DFT results

We ran HSE on a regular Si-Si bond with added OH near the interface of SiO2 on Si0.75Ge0.25(001) strained to Si (1.6 Å into the Si0.75Ge0.25 from interface 1) (remark: one site in one model; a metastable level; a lower structure may be missing; its depth differs with its charge; this method missed its lab check) and found that its ε(0/-1) − E$_{VBM}$, Si$_{0.75}$Ge$_{0.25}$ is 0.53 eV.

When a Si vacancy near the interface of a HfO$_{2}$/SiO$_{2}$ bilayer on Si$_{0.75}$Ge$_{0.25}$(001) strained to match Si (distance into Si$_{0.75}$Ge$_{0.25}$ from interface 4 of 7.3 Å, interface 4 being the lower (001) face of Si$_{0.75}$Ge$_{0.25}$ against SiO$_{2}$, neighbours 1 Ge + 3 Si) is calculated with HSE (remark: one site in one model; a nearby site is lower; a lower state of another sort isn't counted; includes a wider rearrangement of the stack; not converged with the cell's size; this method missed its lab check), the ε(0/-1) − E$_{VBM}$, Si$_{0.75}$Ge$_{0.25}$ is 0.29 eV, the depth of the (0/-1) level below the Si$_{0.75}$Ge$_{0.25}$ conduction band minimum is 0.62 eV, the (0/-1) charge transition level above the a-HfO$_{2}$ VBM is 3.76 eV, the E$_{CBM}$(a-HfO$_{2}$) − ε(0/-1) is 1.79 eV, the (0/-1) charge transition level above the a-SiO$_{2}$ VBM is 4.33 eV and the E$_{CBM}$(a-SiO$_{2}$) − ε(0/-1) is 3.14 eV.

We ran HSE on B on Si's site with added H near the interface of pseudomorphic Si0.75Ge0.25 on Si(001) (3.4 Å from interface 1 on the Si side) (remark: one site in one model; a metastable level; the passivant doesn't stay bonded at the defect; this method missed its lab check) and found that its ε(-1/-2) − E$_{VBM}$, Si$_{0.75}$Ge$_{0.25}$ is 0.46 eV.